First-principles data

H transfer from adsorbed SiHI to the Ni/Si-terminated NiSi(010) surface (unit cell with b < a < c) to give SiI* and H* | RPBE//rev-vdW-DF2 (remark: not checked against measurements) | reaction energy with each species adsorbed separately -0.45 eV
hydroxylated monoclinic HfO$_2$($\bar{1}$11) surface (2.3 terminal OH/nm², 2.3 bridging OH/nm²), Cl atom (bonded to Si; one of 3 alike) of intact adsorbed Si2Cl6, coverage 0.76 per nm² | HSE06 ΔSCF on r²SCAN+rVV10 geometries (remark: not checked against measurements; partly dissociated, with a bond stretched by over 18%; at best metastable, as a reacted form is lower) | E$_B$(Cl 2p3/2) − E$_B$(Cl 2p3/2, Cl bonded to Si in Si$_2$Cl$_6$ gas) -1.93 eV
reaction Ru(tmm)(CO)3* → Ru(CH2C(CH)CH2)(CO)3* + H* on Ru(0001), tmm: trimethylenemethane | rev-vdW-DF2 | C-H bond length in the transition state (breaking bond) 1.55 angstrom | magnitude of the imaginary frequency at the transition state in the rigid-slab approximation 818 cm^-1 | net Bader charge on the adsorbate in the activated complex -1.13 e | ZPVE correction to the forward barrier height -0.14 eV
an isolated pair of neutral Mg and Sc atoms, lowest electronic state found, classical scattering by the repulsive part of the potential, by centre-of-mass energy | scalar-relativistic r²SCAN (remark: not checked against measurements) | MTCS at 100 eV 3.16 Å² | MTCS at 300 eV 1.63 Å² | MTCS at 1000 eV 0.724 Å² | MTCS at 3000 eV 0.313 Å²
freestanding ZrO$_2$ membrane with (111) faces and 2 cation layers, derived from the polar oIII polymorph (Pca2_1), polar axis c, with 4 × (O replaced by 2 F) on each face per 46 Å² cell, faces named by its polarization as cut | PBEsol on r²SCAN+rVV10 geometries (remark: not checked against measurements) | total energy of the corresponding bulk phase relative to the bulk m-phase (P21/c) 52.3 meV per cation
amorphous InGaZnO$_4$ bearing 6.9 OH groups per square nanometer, surface O atom (bonded to H and Ga, and to Si of the adsorbate; donating an H bond to O; 0.4 Å above the adsorbate-free surface's top heavy atom) beside intact adsorbed SiH2Cl2, coverage 0.86 per nm² | HSE06 ΔSCF on r²SCAN+rVV10 geometries (remark: its lab check passed, but had no case like this; one small patch, and a learned potential made the glass; the surface is metastable, as it has a lower form; at best metastable, as a reacted form is lower) | O 1s binding energy (referenced to the vacuum level of the adsorbate-free surface, calibrated to one measured line) 537.60 eV | O 1s relative binding energy (substrate line set to zero) 3.07 eV
wurtzite AlN in P63mc, Br on N's site, charge +2, no free-carrier scattering, averaged over directions | PBEsol (partly with r²SCAN force constants) + T-matrix and Boltzmann transport (remark: the same calculation in r2SCAN missed its lab check on dopants that give free carriers; the defect's scattering is probably a little low) | defect density threshold for 10% suppression of κ$_{ph}$ at T = 300 K 2.7e+18 cm^-3 | defect density threshold for 50% suppression of κ$_{ph}$ at T = 300 K 4.4e+19 cm^-3
gas-phase dissociation BH2(OiPr) → BH(OiPr) + H | ωB97M-V//ωB97X-D3(BJ) (remark: not checked against measurements) | bond dissociation energy at 0 K 4.46 eV